Formula; Case; Theory; Remark; Thermochemical threshold energy at 0 K [eV]
gas-phase electron-impact dissociative ionization Hf(OH)3 + e⁻ → OH⁺ + Hf(OH)2 + 2e⁻; -; PBE0-D3(BJ)//ωB97X-D3(BJ); not checked against measurements; 18.43
gas-phase electron-impact dissociative ionization GeH3(SiH3) + e⁻ → SiH3⁺ + GeH3 + 2e⁻; -; CCSD(T)//ωB97X-D3(BJ); not checked against measurements; 11.20
IrOI + O⁺ + 2e⁻ channel in the electron ionization of gas-phase IrO2I; -; CCSD(T)//ωB97X-D3(BJ); "not checked against measurements; some of this molecule's thresholds have a large triples correction; includes a large, rough spin-orbit shift; a ground state's spin is unsure"; 18.81
CHF2CH + F⁺ + 2e⁻ channel in the electron ionization of gas-phase CHF2CHF; parent molecule: 1,2,2-trifluoroethyl radical; PBE0-D3(BJ)//ωB97X-D3(BJ); not checked against measurements; 22.58
gas-phase dissociative ionization e⁻ + ZnEt2(AsH3) → ZnEt(AsH3)⁺ + C2H5 + 2 e⁻; -; ωB97M-V//ωB97X-D3(BJ); not checked against measurements; 8.26
the gas-phase dissociative ionization e⁻ + Cu(OEt) → Cu⁺ + OEt + 2 e⁻; -; r²SCAN-D4//ωB97X-D3(BJ); "not checked against measurements; a structure keeps a stray imaginary mode"; 10.76
electron-induced dipolar dissociation of gaseous ZrS2 into S⁻ and ZrS⁺; -; r²SCAN-D4//ωB97X-D3(BJ); not checked against measurements; 9.98
electron-induced dipolar dissociation of gaseous AlFI into I⁻ and AlF⁺; -; ωB97M-V//ωB97X-D3(BJ); not checked against measurements; 8.04
the gas-phase dissociative ionization e⁻ + In(iPr)3 → In(iPr)2⁺ + iPr + 2 e⁻; -; B2GP-PLYP-D3(BJ)//ωB97X-D3(BJ); not checked against measurements; 7.69
the gas-phase dissociative ionization e⁻ + RuEt(CO)2 → Ru(CO)2 + C2H5⁺ + 2 e⁻; -; B2GP-PLYP-D3(BJ)//ωB97X-D3(BJ); not checked against measurements; 10.47
gas-phase dissociative attachment (e + Nb(SH)5 → SH⁻ + Nb(SH)4); -; ωB97M-V//ωB97X-D3(BJ); not checked against measurements; -0.42
Mn(CO)⁺ + I + 2e⁻ channel in electron ionization of gaseous MnI(CO); -; PBE0-D3(BJ)//ωB97X-D3(BJ); not checked against measurements; 9.87
electron-induced dipolar dissociation of gaseous TiF(NH2) into F⁻ and Ti(NH2)⁺; -; r²SCAN-D4//ωB97X-D3(BJ); not checked against measurements; 9.63
electron-induced heterolysis BCl2(NCO) → BCl2⁺ + NCO⁻ in the gas phase; -; CCSD(T)//ωB97X-D3(BJ); not checked against measurements; 9.43
electron-induced heterolysis HfCl(NH2)2 → HfCl(NH2)⁺ + NH2⁻ in the gas phase; -; B2GP-PLYP-D3(BJ)//ωB97X-D3(BJ); not checked against measurements; 10.65
gas-phase dissociative attachment (e + TaO(NH2) → NH2⁻ + TaO); -; PBE0-D3(BJ)//ωB97X-D3(BJ); not checked against measurements; 3.59
gas-phase ion-pair formation e⁻ + RhCp(CO)(NMe3) → RhCp(CO)⁻ + NMe3⁺ + e⁻; -; PBE0-D3(BJ)//ωB97X-D3(BJ); not checked against measurements; 7.46
gas-phase dissociative ionization e⁻ + PH2(NHMe) → PH(NHMe)⁺ + H + 2 e⁻; -; CCSD(T)//ωB97X-D3(BJ); not checked against measurements; 10.11
gas-phase dissociative electron attachment e⁻ + ZnMe(SMe) → Zn(SMe)⁻ + CH3; -; PBE0-D3(BJ)//ωB97X-D3(BJ); not checked against measurements; 1.41
gas-phase dissociative ionization e⁻ + CoCl2(NCMe) → CoCl(NCMe)⁺ + Cl + 2 e⁻; NCMe: acetonitrile; r²SCAN-D4//ωB97X-D3(BJ); not checked against measurements; 10.70
electron-impact dissociative attachment of ZrFCl3 gas forming ZrCl3 and F⁻; -; B2GP-PLYP-D3(BJ)//ωB97X-D3(BJ); not checked against measurements; 3.14
electron-induced dipolar dissociation of gaseous MnCl(CO)5 into Cl⁻ and Mn(CO)5⁺; -; r²SCAN-D4//ωB97X-D3(BJ); not checked against measurements; 7.39
the gas-phase dissociative ionization e⁻ + ZnMe(NEtMe) → Zn(NEtMe)⁺ + CH3 + 2 e⁻; -; CCSD(T)//ωB97X-D3(BJ); not checked against measurements; 10.64
F-loss channel forming Zn(NH2)⁻ in DEA to gaseous ZnF(NH2); -; B2GP-PLYP-D3(BJ)//ωB97X-D3(BJ); not checked against measurements; 4.20
the gas-phase dissociative ionization e⁻ + MeOH → CH3⁺ + OH + 2 e⁻; parent molecule: methanol; CCSD(T)//ωB97X-D3(BJ); -; 13.67
gas-phase dissociative ionization e⁻ + SiMe3Et → SiMe2Et + CH3⁺ + 2 e⁻; -; B2GP-PLYP-D3(BJ)//ωB97X-D3(BJ); not checked against measurements; 13.62
gas-phase dissociative electron attachment e⁻ + GaCl(NMe2) → GaCl⁻ + NMe2; -; CCSD(T)//ωB97X-D3(BJ); not checked against measurements; 0.71
CF3CH2 + O⁺ + 2e⁻ channel in the electron ionization of gas-phase OCH2CF3; parent molecule: 2,2,2-trifluoroethoxyl radical; CCSD(T)//ωB97X-D3(BJ); not checked against measurements; 17.31
gas-phase dissociative ionization e⁻ + MoO(OEt) → MoO + OEt⁺ (rearranged) + 2 e⁻; -; CCSD(T)//ωB97X-D3(BJ); "not checked against measurements; some of this molecule's thresholds have a large triples correction"; 10.95
gas-phase dissociative electron attachment e⁻ + WF5(SMe) → WF5 + SMe⁻; -; r²SCAN-D4//ωB97X-D3(BJ); not checked against measurements; 0.95
gas-phase ion-pair formation e⁻ + Mo(NtBu)(NMe2) → Mo(NMe2)⁻ + NtBu⁺ (rearranged) + e⁻; -; B2GP-PLYP-D3(BJ)//ωB97X-D3(BJ); "not checked against measurements; spin-contaminated"; 10.57
gas-phase dissociative electron attachment e⁻ + InH2(iPr) → InH(iPr)⁻ + H; -; B2GP-PLYP-D3(BJ)//ωB97X-D3(BJ); not checked against measurements; 1.55